{"formula": "amorphous In-Ga-Zn oxide (In:Ga:Zn = 3:1:1)", "case": "14 Ga atoms, defect-free, quenched sample 1", "xc": "r2SCAN with semicore states", "remark": "such values missed their lab check; a learned potential made the glass", "all-site mean magnitude of C_Q (eQV_zz/h) for ⁷¹Ga [MHz]": 18.3, "mean absolute ⁷¹Ga C_Q of the 6 GaO4 sites [MHz]": 17.5, "mean absolute ⁷¹Ga C_Q of the 7 GaO5 sites [MHz]": 17.8}
{"formula": "amorphous 3:2:1 indium-gallium-zinc oxide", "case": "O atom (bonded to 3 In; to 3 In and 1 Zn without the defect; 2.42 Å from the defect) at an O vacancy (charge +2; the missing O was bonded to 4 In; nearest metals In at 2.4 Å, In at 2.6 Å, In at 2.6 Å, In at 2.7 Å and Ga at 3.8 Å)", "xc": "r2SCAN", "remark": "such values missed their lab check; a learned potential made the glass", "¹⁷O quadrupole coupling C_Q (eQV_zz/h) [MHz]": 5.32, "EFG tensor asymmetry": 0.52}
{"formula": "amorphous In-Ga-Zn oxide (In:Ga:Zn = 2:2:1)", "case": "O atom (neighbours Ga at 1.80 Å (which has 5 O), Zn at 1.94 Å (4 O), Zn at 1.95 Å (4 O); H at 2.22 Å; 2.22 Å from the defect) at interstitial H (charge 0; as H on metal; nearest metals Zn at 2.0 Å, Zn at 2.1 Å, Ga at 2.8 Å, Zn at 2.9 Å and Ga at 3.0 Å)", "xc": "HSE06 on r2SCAN geometries", "remark": "a learned potential made the glass; this form is never the stable one in HSE06", "s-like net spin within the atom's PAW radius [electrons]": 0.005, "on-site p spin magnetisation within the PAW radius [electrons]": 0.092}
{"formula": "InGaZnO₄ in a low-density amorphous state at 5.24 g/cm³", "case": "O atom (bonded to 1 In, 1 Ga and 1 Zn; 3.54 Å from the defect) at an O vacancy holding one H (charge -1; as H on metal; the missing O was bonded to 2 In and 2 Zn; nearest metals Zn at 2.1 Å, In at 2.2 Å, In at 2.3 Å, Zn at 2.3 Å and Ga at 3.4 Å)", "xc": "HSE06 on r2SCAN geometries", "remark": "such values missed their lab check; a learned potential made the glass; it may ionize in a larger cell; metals trap two of the electrons, and in HSE06 such forms are almost never as stable as charge +1", "¹⁷O quadrupole coupling C_Q (eQV_zz/h) [MHz]": 5.80}
{"formula": "rutile TiO2", "sg": "P42/mnm", "case": "Y on Ti's site", "xc": "HSE06", "shortest Y–O separation, defect charge +1 [Å]": 2.12, "yttrium displacement from the lattice site in the +1 charge state [Å]": 0.46, "shortest Y–O separation, defect charge -1 [Å]": 2.16, "yttrium displacement from the lattice site in the -1 charge state [Å]": 0.12}
{"formula": "product complex of the gas-phase protolysis Mo(CH2CHCH2)Cp(CO)2 + HCl → Mo(CH2CHCH2)Cl(CO)2 + CpH", "case": "multiplicity = 1", "xc": "PBE0-D3(BJ)//ωB97X-D3(BJ)", "remark": "not checked against measurements", "enthalpy at 298 K with respect to the infinitely separated reactants [kJ mol⁻¹]": 26.8}
{"formula": "one Al atom on free-standing monolayer h-BN with a six-atom hole (one ring)", "case": "adatom at its adsorption site, supercell with 66 sheet atoms", "xc": "r2SCAN+rVV10", "highest occupied molecular orbital (HOMO) energy with respect to the vacuum on the atom's side of the sheet [eV]": -5.15, "E_LUMO − E_vac (atom side) [eV]": -4.00}
{"formula": "CaZrO₃ perovskite", "case": "pseudomorphic (001) layer, in-plane strain ε_xx = ε_yy = +1%, P21/m, pseudocubic axes b ≥ a, one domain, constant-strain conditions at 0 K", "xc": "PBEsol", "remark": "not checked against measurements", "mean static relative permittivity": 50.4, "static out-of-plane permittivity": 29.6, "total (electronic + ionic) dielectric constant along a": 37.7, "static dielectric constant along b": 83.9, "static dielectric constant along c": 29.5}
{"formula": "Mo(110) slab with a single Pd-for-Mo substitution at 2.1 Å depth", "xc": "rev-vdW-DF2", "remark": "this method missed its lab check on pure metals", "E_f(Pd_Mo) with respect to solid Pd and Mo [eV]": 0.84, "solute segregation energy (zero at the corresponding site 4.4 Å deep, negative where this site is more stable) [eV]": 0.00}
{"formula": "a-SiO₂ on a-InGaZnO₄", "case": "O atom (bonded to 1 Si at 1.58 Å and 1 In at 1.98 Å with an angle of 153°; 2.7 Å from the defect's centre; 1.2 Å into the amorphous SiO2 from the interface) at an O vacancy (charge 0; 1.3 Å into the amorphous InGaZnO4 from the interface) in a stack", "xc": "r2SCAN ΔSCF on HSE06 geometries", "remark": "atoms' shifts narrowly missed their lab check; one small model of the interface; includes a wider rearrangement of the stack", "O 1s core-level shift relative to the same atom in the defect-free structure [eV]": 0.31}
{"formula": "amorphous 2:1:2 indium-gallium-zinc oxide", "case": "Ga atom (bonded to 4 O; 3.43 Å from the defect) at an O vacancy holding one H (charge +1; as H on metal; the missing O was bonded to 3 In and 1 Ga; nearest metals Ga at 1.8 Å, In at 2.4 Å, In at 2.5 Å, In at 2.5 Å and Ga at 3.6 Å)", "xc": "r2SCAN", "remark": "such values missed their lab check; a learned potential made the glass", "⁷¹Ga QCC (C_Q) [MHz]": 24.6, "EFG tensor asymmetry": 0.88}
{"formula": "the gas-phase reaction N2 → 2 N", "xc": "r2SCAN-D4//PBE0-D3(BJ)", "remark": "not checked against measurements", "enthalpy change for the reaction at 298 K [kJ mol⁻¹]": 909.5}
{"formula": "(2×1)-reconstructed Si(100) carrying one F on every dimer atom", "case": "etch step F2(g) → F (on a further Si and a further Si) + F (on a further Si), with the surface's Si-Si parted (the first reaction of F2 near the Si-Si back bond of (*Si)SiF3; once the site has reacted with 2 F2; Ge in place of one of the site's Si neighbours), simulation cell with a 1.18 nm² cross-section parallel to the surface", "xc": "rev-vdW-DF2//r2SCAN+rVV10", "remark": "not checked against measurements", "adsorption energy E_ads prior to reaction, with negative values for exothermic adsorption [eV]": -0.10}
{"formula": "bare, unpassivated (110) RuAl", "case": "C atom (bonded to 3 H and Si; one of 4 alike) of intact adsorbed SiMe4, surface concentration Γ = 1.00 nm⁻²", "xc": "r2SCAN ΔSCF on r2SCAN+rVV10 geometries", "remark": "not checked against measurements", "initial-state part of the C 1s shift (relative to C bonded to 3 H and Si in gaseous SiMe4, after adding the adsorbate-free surface's work function) [eV]": 0.90}
{"formula": "an O vacancy holding one H in amorphous In-Ga-Zn oxide (In:Ga:Zn = 5:1:3)", "case": "mean over sites", "xc": "HISS", "remark": "a learned potential made the glass; not checked against measurements; in r2SCAN it would probably ionise first at some sites", "lowest single-jump barrier, M–H → M′–H, charge +1 [eV]": 1.88, "easiest single-hop barrier for conversion of metal-bound hydrogen to hydroxyl, charge state +1 [eV]": 1.56}
{"formula": "CsCl-type MgRh", "xc": "HSE06", "remark": "not checked against measurements", "Fermi surface area (both spin channels included) [Å⁻²]": 38.9, "average carrier speed at the Fermi level [×10⁵ m/s]": 9.73, "electronic density of states at the Fermi energy, N(E_F) [states/(eV atom)]": 0.371}
{"formula": "amorphous Al₂O₃ with 7.2 OH/nm²", "case": "reaction O-H* + Mo(NMe2)4 → O-Mo(NMe2)3* + HNMe2 (Mo(NMe2)4 = tetrakis(dimethylamido)molybdenum) at a full inhibitor layer of bis(dimethylamino)dimethylsilane (bound by SiMe2(NMe2)2 + H* → SiC4H12N* + C2H7N; 1.8 per nm²), cell footprint 1.11 nm²", "xc": "rev-vdW-DF2//r2SCAN+rVV10", "remark": "not checked against measurements; its electronic state is in doubt; one patch of a glass that a learned potential made; the slab has a lower form", "reaction energy with the products still adsorbed, referenced to the separated reactants [eV]": 0.43}
{"formula": "*CHNH₂ → *CNH₂ + *H over Ir(111)", "xc": "harmonic transition-state theory on optB88-vdW//rev-vdW-DF2", "remark": "the same calculation in rev-vdW-DF2 missed its lab check on barriers", "log10(k_f/s⁻¹) at 200 °C": 5.7, "log10(k_f/s⁻¹) at 300 °C": 7.2, "log10(k_f/s⁻¹) at 400 °C": 8.3, "log10 of the reverse rate constant in s⁻¹ at 300 °C, per site at unit coverages": 2.4}
{"formula": "additional H2O unit in noncrystalline Ga₂O₃ (present as the molecule or as two hydroxyl species)", "case": "at a site beside a void where it rests at charge 0 as two hydroxyls, with O bonded to Ga at 1.89 Å, Ga at 1.92 Å, and O bonded to Ga at 1.93 Å, Ga at 2.14 Å, Fermi level at the conduction band minimum, against water vapour", "xc": "HSE06", "remark": "a learned potential made the glass; not checked against measurements, and a related check on crystals missed; without dispersion; one site in one model", "charged-state formation energy (q = 0) [eV]": -1.45}
{"formula": "breakup of the free negative ion WClBr⁻ into WBr⁻ and Cl fragments", "xc": "ωB97M-V//ωB97X-D3(BJ)", "remark": "not checked against measurements; a ground state's spin is unsure; the ion may have a lower form", "energy change on dissociation at 0 K [eV]": 4.69}
{"formula": "bare, unpassivated (101̄0) AlN", "case": "C atom (in C3H9Si; bonded to 3 H and Si; one of 2 alike) of reacted SiMe3Cl (split into C3H9Si (on Al and N) and Cl (on Al)), surface concentration Γ = 1.08 nm⁻²", "xc": "r2SCAN ΔSCF on r2SCAN+rVV10 geometries", "remark": "not checked against measurements; other products may be lower", "C 1s binding energy minus that of C bonded to 3 H and one Si in Si(CH3)3Cl gas [eV]": -1.33, "initial-state part of the C 1s shift (relative to C bonded to 3 H and Si in gaseous SiMe3Cl) [eV]": -0.09, "final-state (screening) part of the C 1s shift (relative to C bonded to 3 H and Si in gaseous SiMe3Cl) [eV]": -1.24}
{"formula": "the gas-phase ion-pair formation e⁻ + Zr(OEt)4 → Zr(OEt)3⁺ + OEt⁻ + e⁻", "xc": "ωB97M-V//ωB97X-D3(BJ)", "remark": "not checked against measurements", "0 K thermochemical threshold energy [eV]": 9.00}
{"formula": "an isolated pair of neutral Sb and Ir atoms", "case": "lowest electronic state found", "xc": "scalar-relativistic r2SCAN", "relative energy E_rel of the second-lowest vs. the lowest electronic configuration found at 1.1 Å [eV]": 0.90, "relative energy E_rel of the second-lowest vs. the lowest electronic configuration found at 1.2 Å [eV]": 0.89, "relative energy E_rel of the second-lowest vs. the lowest electronic configuration found at 1.3 Å [eV]": 0.16, "relative energy E_rel of the second-lowest vs. the lowest electronic configuration found at 1.4 Å [eV]": 0.13, "relative energy E_rel of the second-lowest vs. the lowest electronic configuration found at 2 Å [eV]": 0.56, "relative energy E_rel of the second-lowest vs. the lowest electronic configuration found at 2.2 Å [eV]": 0.09}
{"formula": "amorphous Ga-Zn oxide (Ga:Zn = 1:5)", "case": "O atom (bonded to 1 Ga and 3 Zn; 3.18 Å from the defect) at an O vacancy (charge 0; the missing O was bonded to 4 Zn; nearest metals Zn at 1.4 Å, Zn at 1.9 Å, Zn at 1.9 Å, Ga at 3.3 Å and Zn at 3.5 Å)", "xc": "HSE06 on r2SCAN geometries", "remark": "such values missed their lab check; a learned potential made the glass", "¹⁷O quadrupole coupling C_Q (eQV_zz/h) [MHz]": -2.65}
{"formula": "two-atom system of uncharged Nb and Re in free space", "case": "best candidate found for the electronic ground state", "xc": "scalar-relativistic r2SCAN", "energy of the highest occupied orbital at an internuclear distance of 1.4 Å [eV]": -3.69, "energy of the highest occupied orbital at an internuclear distance of 1.5 Å [eV]": -3.87, "energy of the highest occupied orbital at an internuclear distance of 1.6 Å [eV]": -4.10, "energy of the highest occupied orbital at an internuclear distance of 1.8 Å [eV]": -4.65, "energy of the highest occupied orbital at an internuclear distance of 2 Å [eV]": -3.97}
{"formula": "the gas-phase dissociative ionization e⁻ + NbO(OMe) → NbO + OCH3⁺ (rearranged) + 2 e⁻", "xc": "r2SCAN-D4//ωB97X-D3(BJ)", "remark": "not checked against measurements", "0 K thermochemical threshold energy [eV]": 11.52}
{"formula": "gaseous Ta(NtBu)F2", "case": "name: (tert-butylimido)difluorotantalum", "xc": "ωB97M-V//ωB97X-D3(BJ)", "positive-ion energy change on relaxing from the neutral's geometry [eV]": -0.47, "anion energy change on optimisation from the neutral molecule's geometry [eV]": -0.03}
{"formula": "α-cristobalite SiO₂(101) (Si-H coverage 4.9 nm⁻²)", "case": "reaction MoOCl4 → MoOCl4* (with its Mo=O added across a bond of the surface's Si, which opens), cell footprint 1.63 nm²", "xc": "ωB97M-V//r2SCAN+rVV10", "remark": "not checked against measurements", "reaction energy with the products still adsorbed, referenced to the separated reactants [eV]": 0.81}
{"formula": "SiHCl3 adsorbed on Rh(211)", "xc": "optB88-vdW//rev-vdW-DF2", "remark": "the same calculation in rev-vdW-DF2 missed its lab check on binding energies; some starts fell apart, so it may be short-lived", "harmonic-oscillator adsorption free energy at 10 Pa, 200 °C [eV]": 0.23, "harmonic-oscillator adsorption free energy at 10 Pa, 300 °C [eV]": 0.47, "harmonic-oscillator adsorption free energy at 10 Pa, 400 °C [eV]": 0.71}
{"formula": "Ru(0001), with a quarter layer of O in hcp hollows (2×2)", "case": "Cl atom (bonded to Ru of the surface; one of 3 alike) of reacted InCl3 (split into In (on Ru) and 3 × Cl (on Ru)), coverage 0.99 per nm²", "xc": "RPBE ΔSCF on r2SCAN+rVV10 geometries", "remark": "not checked against measurements; other products may be lower", "Cl 2p3/2 core-level shift (CLS) from Cl bound to In in gas-phase InCl₃ after conversion to the vacuum scale by adding the adsorbate-free surface's work function [eV]": -3.44}
{"formula": "pristine (010) facet of Pnma NiSi (smallest lattice constant b)", "case": "surface Ni atom (bonded to 5 Si, and to Ta of the adsorbate; level with the adsorbate-free surface's top heavy atom) beside intact adsorbed TaCl5, surface concentration Γ = 0.89 nm⁻²", "xc": "r2SCAN+rVV10", "remark": "the thin slab distorts; the surface is metastable, as it has a lower form; at best metastable, as a reacted form is lower", "shortest Ni–Si bond [Å]": 2.32, "largest bonded Ni–Si distance [Å]": 2.61, "Ni(surface)-Ta(adsorbate) bond distance [Å]": 2.56}
{"formula": "(100) surface of Si₀.₅Ge₀.₅ in the 2×1 reconstruction with one Cl at each end of every dimer", "case": "etch step (*Ge)2SiCl2 + HCl(g) → (*Ge)SiCl3 + *GeH (HCl breaking the Si-Ge back bond; once the site has reacted with 1 Cl2), reacting Si: initial d(Si-Cl) = 2.03, 2.09 Å, d(Si-Ge) = 2.37, 2.43 Å, 2.37 Å bond broken, 1.22 nm² supercell", "xc": "HSE06-D3(BJ)//r2SCAN+rVV10", "remark": "not checked against measurements; includes the strain of a crowded layer; one random arrangement of the alloy", "adsorption energy ΔE_ads of the unreacted species (more negative = more strongly bound) [eV]": -0.20, "E(product) − E(separated reactants) at the best site found [eV]": -0.97}